First-principles data

Al<sub>3</sub>Ca<sub>4</sub>LiN<sub>6</sub> [Im-3m] by PBEsol → compression modulus 68 GPa
Ga<sub>2</sub>AgTa [P4/mmm] by MACE-MPA-0 (machine-learned potential) → compression modulus 136 GPa